Calculated properties

formula, space group, system, method, remark, result
NbSSe, P-6m2, -, LDA, doubtful, D(E) averaged from about 0.4 eV below to about 0.4 eV above E_F 0.688 states/eV per atom
LiSbTe2, P-3m1, "neutral Sb_Te, 36-atom cell, from the pure elements", r2SCAN, doubtful: it includes the strain energy of another functional's geometry, defect formation enthalpy ΔH_f 0.92 eV
Ta2Mo2AsP3, Cm, "(010) surface, 5.0 Å film", PBEsol, -, electron work function 4.62 eV
ordered InSe0.5S0.5, P-3m1, "neutral In_S, under -1.5% of biaxial strain in the (0001) plane, 32-atom cell, from the pure elements", SevenNet-0+D3(BJ) (machine-learned potential), -, defect formation enthalpy ΔH_f 1.69 eV
ordered Ge1.5Sn1.5N4, Pm, -, PBEsol, -, "density 5.667 g/cm³; mean nearest-neighbor separation 1.893 Å; cell parameter a 8.392 Å; cell length b 3.247 Å; unit cell dimension c 8.428 Å; ∠(a, c) of the conventional cell 118.9 deg"
(010)-oriented MnP2Ru surface, Pmc2_1, 12.2 Å film, PBE, -, D(E) averaged from about 0.2 eV below to about 0.2 eV above E_F 0.611 states/eV per atom; spin polarization near the Fermi level -21.34 %; largest local spin magnetic moment μ_spin 1.131 μ_B
(10-10)-oriented tungsten mononitride surface, P6_3/mmc, 4.9 Å film, PBE, -, D(E) averaged from about 0.4 eV below to about 0.4 eV above E_F 0.460 states/eV per atom
AlInN3Sc, P-3m1, "Ti_Sc, 1 in 8", PBE0, -, calculated energy gap between occupied and unoccupied states 0.000 eV
(100)-oriented CoGeRuSi surface, P2_1, 13.9 Å film, SevenNet-l3i5 (machine-learned potential), -, surface energy γ 1.36 J/m2
(111)-oriented Co3Fe surface, Pm-3m, 6.0 Å film, PBEsol, -, magnetic moment per atom 1.94 Bohr magnetons per atom
sylvanite AgAuTe4, -, "Br_Te (3-fold site), 1 in 16", SevenNet-l3i5 (machine-learned potential), -, ΔE_sub -0.36 eV
MgCd4S4Te, I-4m2, -, PBE, -, E_form -0.73 eV atom⁻¹
(001)-oriented calcium carbide surface, I4/mmm, 6.3 Å film, r2SCAN, -, mean nearest-neighbor separation 1.674 Å; slab thickness d between the centres of the outermost atoms 4.328 Å; shortest interatomic contact 1.254 Å
CoPt3Ni2, P4/mmm, "(110) surface, 5.7 Å film", PBEsol, -, D(E) averaged from about 0.2 eV below to about 0.2 eV above E_F 1.639 states/eV per atom; spin polarization near the Fermi level -33.45 %; largest local spin magnetic moment μ_spin 2.017 μ_B
(10-10)-oriented C2TiV surface, R-3m, 4.3 Å film, PBE, -, electron work function 4.27 eV
(001)-oriented aluminum nitride surface, Fm-3m, 10.1 Å film, r2SCAN, -, mean nearest-neighbor separation 2.006 Å; slab thickness d between the centres of the outermost atoms 8.146 Å; shortest interatomic contact 1.989 Å